In-Ga-O in the amorphous phase (In:Ga at. ratio 1:5), O atom (bonded to 1 In and 2 Ga; 3.42 Å from the defect) at interstitial H (charge -1; as H on metal; nearest metals Ga at 1.5 Å, In at 2.3 Å, Ga at 2.3 Å, Ga at 3.5 Å and Ga at 3.5 Å) by LAK on r2SCAN geometries (remark: such values missed their lab check; a learned potential made the glass; usually not the lowest form at this charge; includes a lasting rearrangement of the glass) → quadrupole coupling C_Q of ¹⁷O 5.22 MHz
(CH3)3CNH2* dissociation to CH3C(CH2)(CH3)NH2* + H* on F/Ru(0001) with 11.8 F atoms/nm², 1.02 nm² of surface per periodic cell by optB88-vdW//rev-vdW-DF2 (remark: the same calculation in rev-vdW-DF2 missed its lab check on clean surfaces' barriers; the barrier may be too high, as the path starts above the reactants' lowest state) → activation barrier from the adsorbed reactant 1.51 eV, energy of the transition state less that on the clean surface, both relative to the gas 0.26 eV
the gas-phase reaction Al(SiH3)Cl2 → Al(SiH3)Cl + Cl by a collision-limit estimate on ωB97M-V//PBE0-D3(BJ) (remark: not checked against measurements) → log10 of an upper bound on the high-pressure rate constant in s⁻¹ (200 °C) -37.0, log10 of an upper bound on the high-pressure rate constant in s⁻¹ (300 °C) -27.6, log10 of an upper bound on the high-pressure rate constant in s⁻¹ (400 °C) -20.9
C-type Y2O3, nearest-neighbor V_O–Si_Y pair, charge 0, spin 1/2, on the Y site with 6 O at a mean 2.28 Å, about C1 symmetry, nucleus: Y with 5 O at 2.14 to 2.36 Å, 3.83 Å from the atom with the most spin by HSE (remark: this charge is never the stable one) → net spin on the atom (in its Voronoi cell) 0.045 electrons, net s spin on the atom (in its PAW sphere) 0.002 electrons, net p spin on the atom (in its PAW sphere) 0.009 electrons, net d spin on the atom (in its PAW sphere) 0.010 electrons, net f spin on the atom (in its PAW sphere) 0.001 electrons
Ga-Zn-O in the amorphous phase (Ga:Zn at. ratio 2:1), O atom (neighbours Ga at 1.82 Å (which has 4 O), Ga at 1.89 Å (5 O), Ga at 2.00 Å (5 O)), no defects, quench #8, broadening = 1 eV, energy calibrated to expt. ZnO peak by LAK with a full core hole on r2SCAN geometries (remark: such values missed their lab check; a learned potential made the glass) → onset of the O K-edge absorption (where the cross-section reaches 0.25 Mb) 532.14 eV, centroid of the O K-edge absorption (over 528 to 548 eV) 539.34 eV, peak energy of the O K-edge absorption (1st of 3 peaks) 534.4 eV, peak energy of the O K-edge absorption (2nd of 3 peaks) 538.1 eV, peak energy of the O K-edge absorption (3rd of 3 peaks) 540.6 eV
aqueous conversion of [Y(SO4)2(H2O)7]⁻ (capped square antiprismatic, singlet, ligand bound by 2 sulfuryl O) to [Y(SO4)2(H2O)6]⁻ (dodecahedral, singlet, ligand bound by 2 sulfuryl O), balanced by liquid water; ligand, in any protonation state: sulfate by ωB97M-V/SMD//B3LYP-D4 with no outer waters (remark: not checked against measurements) → standard Gibbs energy change at 25 °C -4.1 kJ/mol
amorphous In-Ga-Zn oxide (In:Ga:Zn = 2:1:3), 24 In atoms, defect-free, quenched sample 4 by LAK on r2SCAN geometries (remark: such values missed their lab check, which had only other elements; a learned potential made the glass) → mean size of the quadrupole coupling C_Q of ¹¹⁵In (over all) 204 MHz, mean size of the quadrupole coupling C_Q of ¹¹⁵In (over the 11 bonded to 5 O) 214 MHz, mean size of the quadrupole coupling C_Q of ¹¹⁵In (over the 13 bonded to 6 O) 196 MHz
bare Cu2O(111) surface, N atom (bonded to 2 C, and to Cu of the surface) of intact adsorbed pyridine, surface coverage 0.81 nm⁻² by r2SCAN ΔSCF on r2SCAN+rVV10 geometries (remark: its lab check passed, but had no case like this; another termination may be more stable; the surface is metastable, as it has a lower form; includes a rearrangement of the slab; less sure, as electrons probably drifted into a level that the hole pulls down) → core-level N 1s binding energy (from the vacuum level of the adsorbate-free surface, calibrated to one measured line) 405.45 eV